| Formula | Symmetry | Case | Theory | Remark | Result |
|---|---|---|---|---|---|
| bare (0001)-oriented ruthenium surface | - | N atom (bonded to C and Mo, and to 2 Ru of the surface) of intact adsorbed Mo(NtBu)2(NMe2)2, surface coverage 0.63 nm⁻² | r2SCAN ΔSCF on r2SCAN+rVV10 geometries | not checked against measurements; partly dissociated, with a bond stretched by over 18% | core-level N 1s binding-energy shift (relative to N bonded to C and Mo in gaseous Mo(NtBu)2(NMe2)2, after adding the adsorbate-free surface's work function) 0.02 eV; initial-state part of the N 1s shift (relative to N bonded to C and Mo in gaseous Mo(NtBu)2(NMe2)2, after adding the adsorbate-free surface's work function) 2.33 eV; final-state (screening) part of the N 1s shift (relative to N bonded to C and Mo in gaseous Mo(NtBu)2(NMe2)2, after adding the adsorbate-free surface's work function) -2.31 eV |
| bare (110)-oriented tantalum surface | - | N atom (in C2H6N; bonded to 2 C, and to 2 Ta of the surface) of the adsorbed product of the step Ti(NMe2)4 → Ti(NMe2)3* + NMe2*, surface coverage 0.81 nm⁻² | RPBE ΔSCF on r2SCAN+rVV10 geometries | not checked against measurements; the product may have lower forms | N 1s BE shift vs. N bonded to 2 C and Ti in Ti(NMe2)4(g) (adsorbate-free surface WF added) 0.49 eV |
| clean monoclinic ZrO$_2$($\bar{1}$11) surface | - | N atom (bonded to 2 C and Ti; one of 2 alike) of intact adsorbed Ti(NMe2)4, surface coverage 0.75 nm⁻² | r2SCAN ΔSCF on r2SCAN+rVV10 geometries | not checked against measurements | N 1s CLS vs. N bonded to 2 C and Ti in gaseous tetrakis(dimethylamido)titanium(IV) -0.38 eV; initial-state part of the N 1s shift (relative to N bonded to 2 C and Ti in gaseous Ti(NMe2)4) 0.74 eV; final-state (screening) part of the N 1s shift (relative to N bonded to 2 C and Ti in gaseous Ti(NMe2)4) -1.12 eV |
| aluminum nitride | - | Zn-Hf pair (Zn$_{Al}$–Hf$_{Al}$), charge 0, atom: N with 2 Al at 1.86 Å, 1 Hf at 2.00 Å and 1 Zn at 2.06 Å, 2.0 Å from the defect | PBEsol ΔSCF on r2SCAN geometries | such values missed their lab check | N 1s core-level shift relative to the perfect crystal -0.17 eV |
| hydroxylated hexagonal La$_2$O$_3$(0001) (10.0 OH/nm²) | - | N atom (in C6H17HfN2O; bonded to 2 C and Hf; accepting an H bond from O; one of 2 alike) of the adsorbed product of the step O-Hf(NEtMe)3* + H2O → O-Hf(NEtMe)2(OH)* + HNEtMe (earlier: Hf(NEtMe)4 binds at O-H and loses NEtMe as HNEtMe), surface coverage 0.83 nm⁻² | HSE06 ΔSCF on r2SCAN+rVV10 geometries | not checked against measurements; one of several forms of this termination; the surface is metastable, as it has a lower form; the product may have lower forms; a little less sure, as it converged slowly | N 1s core-level shift relative to N bonded to 2 C and one Hf in gas-phase Hf(NEtMe)4 -1.82 eV |
| bare (0001)-oriented cobalt surface | - | N atom (bonded to 2 H and C, and to Co of the surface) of intact adsorbed BuNH2, surface coverage 1.19 nm⁻² | r2SCAN ΔSCF on r2SCAN+rVV10 geometries | not checked against measurements | core-level N 1s binding-energy shift (relative to N bonded to 2 H and C in gaseous BuNH2, after adding the adsorbate-free surface's work function) -0.12 eV; initial-state part of the N 1s shift (relative to N bonded to 2 H and C in gaseous BuNH2, after adding the adsorbate-free surface's work function) 2.85 eV; final-state (screening) part of the N 1s shift (relative to N bonded to 2 H and C in gaseous BuNH2, after adding the adsorbate-free surface's work function) -2.97 eV |
| bare Ge(100) in the p(2×2) buckled-dimer reconstruction | - | N atom (in C6H18N3Sn; bonded to 2 C and Sn) of the adsorbed product of the step Sn(NMe2)4 → Sn(NMe2)3* + NMe2*, surface coverage 0.78 nm⁻² | PBEsol ΔSCF on r2SCAN+rVV10 geometries | not checked against measurements; the product may have lower forms | N 1s XPS peak shift in binding energy, referenced to the N site bonded to 2 C and Sn in the gas-phase TDMASn precursor -0.14 eV |
| clean InAs(110) | - | N atom (in H3N2; bonded to H and N, and to In of the surface) of the adsorbed product of the step N2H4 → NHNH2* + H* (N2H4 dissociates at a bond to H), surface coverage 0.64 nm⁻² | HSE06 ΔSCF on r2SCAN+rVV10 geometries | not checked against measurements; the product may have lower forms | ΔBE(N 1s) vs. N bonded to 2 H and N in N$_2$H$_4$(g) -3.50 eV |
| bare Ir(111) | - | N atom (bonded to 2 C and Hf; one of 2 alike) of intact adsorbed Hf(NEtMe)4, coverage 0.63 per nm² | PBEsol ΔSCF on r2SCAN+rVV10 geometries | not checked against measurements | core-level N 1s binding-energy shift (relative to N bonded to 2 C and Hf in gaseous Hf(NEtMe)4, after adding the adsorbate-free surface's work function) 0.14 eV |
| OH-terminated amorphous HfO$_2$ (6.7 OH nm⁻²) | - | N atom (in C6H19AlN3; bonded to 2 C and Al) of reacted Al(NMe2)3 (turned into C6H19AlN3 (with H from the slab, on Hf and O)), surface coverage 0.84 nm⁻² | PBEsol ΔSCF on r2SCAN+rVV10 geometries | not checked against measurements; one small patch, and a learned potential made the glass; other products may be lower | ΔE$_B$(N 1s) relative to N bonded to 2 C and Al in Al(NMe2)3(g) -0.30 eV |
| amorphous SiO$_2$ with 4.1 F atoms/nm² | - | N atom (bonded to 2 H and C, and to Si of the surface; donating an H bond to O) of intact adsorbed (3-aminopropyl)triethoxysilane, surface coverage 0.69 nm⁻² | HSE06 ΔSCF on r2SCAN+rVV10 geometries | not checked against measurements; one small patch, and a learned potential made the glass; the surface is metastable, as it has a lower form | core-level N 1s binding-energy shift (relative to N bonded to 2 H and C in gaseous APTES) 1.76 eV |
| wurtzite GaN | P63mc | Be on Ga's site next to P on N's site, charge +1, atom: N with 1 Be at 1.73 Å, 1 P at 1.89 Å and 2 Ga at 2.04 to 2.05 Å, 1.7 Å from the defect | r2SCAN ΔSCF | such values missed their lab check | N 1s core-level shift relative to the perfect crystal 1.04 eV; initial-state term of ΔE$_B$(N 1s) (defective minus perfect crystal) 1.26 eV; ΔE$_B$(N 1s) due to final-state effects (vs. the pristine host) -0.22 eV |